Simulation summary

orthorhombic silicon dichloride (Pnma, #62), H interstitial by r²SCAN+rVV10, against HSE06's band edges → deepest defect level measured from the nearest band edge 1.34 eV, donor depth below Ec 1.44 eV, acceptor level above the VBM 1.58 eV